Computed values

TiV2Cr (space group Immm, No. 71) / MACE-MPA-0 (machine-learned potential) / lowest zone-center optical phonon frequency (negative if imaginary) 172.3 1/cm
SrPtCl6 (space group R-3m, No. 166) / PET-OMat-S+D3(BJ) (machine-learned potential) / lowest zone-center optical phonon frequency (negative if imaginary) -64.18 1/cm
InMgTiCl6 (space group P312, No. 149) / SevenNet-l3i5 (machine-learned potential) / lowest zone-center optical phonon frequency (negative if imaginary) 35.89 1/cm
half-Heusler TiCoAs (space group F-43m, No. 216) / LDA / lowest zone-center optical phonon frequency (negative if imaginary) 265.7 1/cm
NiMn2NbO6 (space group P1, No. 1) / CHGNet 0.3.0 (machine-learned potential) / lowest zone-center optical phonon frequency (negative if imaginary) 111.8 1/cm
Fe5In (space group Cmmm, No. 65) / PBEsol / lowest zone-center optical phonon frequency (negative if imaginary) 90.49 1/cm
Lu3RuGa2Zn3 (space group P-62m, No. 189) / PET-OMat-S (machine-learned potential) / lowest zone-center optical phonon frequency (negative if imaginary) 73.50 1/cm
TaAg2Al2Ge (space group I4/mmm, No. 139) / HSE06 / lowest zone-center optical phonon frequency (negative if imaginary) -43.62 1/cm
Sc2S2Se (space group Immm, No. 71) / PET-MAD-S 1.6 (machine-learned potential) / lowest zone-center optical phonon frequency (negative if imaginary) 71.08 1/cm
BaSrSn2H12 (space group R-3m, No. 166) / SevenNet-0 (machine-learned potential) / lowest zone-center optical phonon frequency (negative if imaginary) 65.00 1/cm
In4GeS3 (space group I4/mmm) / MACE-MPA-0 (machine-learned potential) / lowest zone-center optical phonon frequency (negative if imaginary) 46.94 1/cm
ZrTiPd2Si2 (space group P-4m2, No. 115) / N12 / lowest zone-center optical phonon frequency (negative if imaginary) 117.9 1/cm
Sc2CuIn3 (space group P3m1, No. 156) / HSE06 / lowest zone-center optical phonon frequency (negative if imaginary) 82.99 1/cm
Hf2TeSe6 (space group P-31m, No. 162) / rev-vdW-DF2 / lowest zone-center optical phonon frequency (negative if imaginary) 38.48 1/cm
NiPt2Cu5 (space group Pmmm) / PET-OMat-S (machine-learned potential) / lowest zone-center optical phonon frequency (negative if imaginary) 77.94 1/cm
Lu3Zn4Si2 (space group P-62m, No. 189) / PET-OMAD-S (machine-learned potential) / lowest zone-center optical phonon frequency (negative if imaginary) 90.48 1/cm
BaPtSi3 (space group I4mm), -4.5% biaxial strain in the (001) plane, other dimensions held / PET-OMAD-S (machine-learned potential) / lowest zone-center optical phonon frequency (negative if imaginary) 130.0 1/cm
Be2SSe (space group I-42d, No. 122) / PET-OMAD-S (machine-learned potential) / lowest zone-center optical phonon frequency (negative if imaginary) 154.3 1/cm
Mn3FeCo4 (space group P4/mmm, No. 123) / MEAM (force field) / lowest zone-center optical phonon frequency (negative if imaginary) 100.2 1/cm
VScO3 (space group P63/mmc, No. 194) / MACE-MPA-0 (machine-learned potential) / lowest zone-center optical phonon frequency (negative if imaginary) 79.01 1/cm
Ba4SbI5 (space group Immm, No. 71) / PET-OMAD-S (machine-learned potential) / lowest zone-center optical phonon frequency (negative if imaginary) 19.31 1/cm
tetragonal CsO2 (space group I4/mmm), +2.4% biaxial strain in the (001) plane / PET-OMat-S (machine-learned potential) / lowest zone-center optical phonon frequency (negative if imaginary) 76.51 1/cm
LiAgAl2Se4 (space group I-4, No. 82) / HISS / lowest zone-center optical phonon frequency (negative if imaginary) 54.04 1/cm
In3GaP4 (space group Amm2, No. 38), (001) in-plane biaxial strain of +1.5% / PET-OMat-S (machine-learned potential) / lowest zone-center optical phonon frequency (negative if imaginary) 52.90 1/cm
ZnTlGaSe2Te2 (space group C2, No. 5) / PET-OMat-S (machine-learned potential) / lowest zone-center optical phonon frequency (negative if imaginary) 46.24 1/cm
TaNbTe4 (space group R3m, No. 160) / rVV10 / lowest zone-center optical phonon frequency (negative if imaginary) 23.00 1/cm
Hg2AgSb (space group Amm2, No. 38) / PET-MAD-S 1.6 (machine-learned potential) (remark: doubtful) / lowest zone-center optical phonon frequency (negative if imaginary) 16.93 1/cm
Y2GaAl4Si (space group Amm2, No. 38) / PBEsol / lowest zone-center optical phonon frequency (negative if imaginary) 124.4 1/cm
Ba2Y2Sn2O (space group I4/mmm, No. 139) / MACE-MPA-0+D3(BJ) (machine-learned potential) / lowest zone-center optical phonon frequency (negative if imaginary) 67.56 1/cm
NbFe2Al (space group P4/mmm, No. 123) / PBEsol / lowest zone-center optical phonon frequency (negative if imaginary) 161.4 1/cm
In6GaN7 (space group R3, No. 146) / SevenNet-l3i5+D3(BJ) (machine-learned potential) / lowest zone-center optical phonon frequency (negative if imaginary) 101.6 1/cm
Sc6FeAg2 (space group Amm2) / MACE-MPA-0 (machine-learned potential) (remark: doubtful) / lowest zone-center optical phonon frequency (negative if imaginary) 42.13 1/cm